Compound & Case & Theory & Remark & Energy released on relaxing charge state 0 from the equilibrium geometry of charge state -1 to its own [eV] & Huang–Rhys factor in charge state 0, starting from the geometry of charge state -1 & Effective phonon energy ħΩ in charge state 0, along the 0/-1 configuration coordinate [meV] & Energy released on relaxing charge state -1 from the equilibrium geometry of charge state 0 to its own [eV] & Huang–Rhys factor in charge state -1, starting from the geometry of charge state 0 & Effective phonon energy ħΩ in charge state -1, along the 0/-1 configuration coordinate [meV] \\
\hline
monoclinic hafnia & H at an interstitial site neighboring Zr substituting for Hf, net magnetization 1 μB (q = 0), 0 μB (q = -1), metastable geometry for q = 0 & HSE & one charge is never the lowest (negative U); such values missed their lab check & 1.61 & 44 & 33 & 2.05 & 43 & 45 \\